Computed values

According to GGA-PBEsol, cubic molybdenum (Mo) (space group Pm-3n) has a room-temperature resistivity of 20 μΩ cm. As measured, Mo (Im-3m) has a resistivity of 5.2 μΩ cm (293 K).
According to RS-DDH, monoclinic cadmium cyanamide (CdCN2) (space group C2/m) has a theoretical energy gap of 4.1 eV.
At the r²SCAN+D3(BJ) level, trigonal Nb4ZrS9Te (space group P3m1) shows a min. optical phonon freq. at Γ (imag. as negative) of 17.73 1/cm.
According to GGA-PBEsol, Te (space group Pm-3m) (at 3 GPa) (remark: doubtful) has a room-temperature resistivity of 9 μΩ cm.
At the GGA-PBEsol level, trigonal ZrTi2Pt3Si3 (space group P3m1) (-1% biaxial strain in the (0001) plane) shows a total (electronic + ionic) dielectric constant of 22.
According to r²SCAN, cubic ZrAu2Ga (space group Fm-3m) has an E_f of -0.5 eV/atom.
At the GGA-PBEsol level, BaCu3O4 (space group Cmmm) (+4.5% uniaxial strain along [001]) shows a magnetic moment of 0.0 μ_B/atom.
According to vdW-DF2, trigonal ZrWS3Te (space group P3m1) has a single-crystal elastic constant C33 of 34.12 GPa, a single-crystal elastic constant C44 of 4.89 GPa and a Hill-averaged Poisson ratio of 0.297.
At the GGA-PBEsol level, cubic AgCu4In (space group F-43m) shows a room-temperature resistivity of 8 μΩ cm.
At the r²SCAN level, tetragonal LaCoNiP2 (space group I-4m2) (+1% biaxial strain in the (001) plane) shows an average volume per atom of 16 Å³ per atom.
At the PET-OMat-S (machine-learned potential) level, hexagonal SnGe (space group P-6m2) shows an average volume per atom of 30 Å³ per atom.
At the GGA-PBEsol level, triclinic Ag2TaPO6 (space group P-1) shows an E_f of -1.8 eV/atom.